Simulation summary

With r2SCAN-L, we obtain for HgMg3Se4 in P-43m an electron effective mass of 0.17 m_e. With PBEsol, we obtain for Rb2NaNbO4 in I-42m an electron effective mass of 0.61 m_e.